First-principles data

Calculations on tetragonal PdHf2Sb3 [P-4m2, #115] with r2SCAN yield a phonon energy below which half of the resistivity at 77 K lies of 10 meV.